lanthanum iron oxide in #167 (↑↑↓↓) was studied in SCAN+rVV10 (remark: doubtful), where its energy referenced to the calculation started from parallel spins equals -80.91 meV per Fe atom. Within DFT-PBEsol, Fe4Pt in #87 (magnetic ordering: UUD) (remark: doubtful) is found to have an energy referenced to the calculation started from parallel spins of 240.2 meV per Fe atom. Within DFT (LDA), iron monoboride in #62 (magnetic ordering: 90° spiral) (remark: doubtful) is found to have an energy referenced to the calculation started from parallel spins of 77.28 meV per Fe atom. Within MS-B86bl, elemental iron in #225 (↑↑↓↓) (remark: doubtful) is found to have an energy referenced to the calculation started from parallel spins of -73.34 meV per Fe atom. Within DFT-PBEsol, wurtz-stannite Cu2FeSiS4 (↑↑↓↓) (remark: doubtful) is found to have an energy referenced to the calculation started from parallel spins of -36.32 meV per Fe atom. Within DFT-r2SCAN, TiFe4Ir in #216 (tetrahedral spin order) (remark: doubtful) is found to have an energy referenced to the calculation started from parallel spins of 312.3 meV per Fe atom. HfFe2 in Fd-3m (spins up-up-down-down) was studied in DFT-r2SCAN (remark: doubtful), where its energy referenced to the calculation started from parallel spins equals 402.4 meV per Fe atom. Fe3Ge in Pm-3m (spins up-up-down) was studied in SCAN+rVV10 (remark: doubtful), where its energy referenced to the calculation started from parallel spins equals 209.4 meV per Fe atom.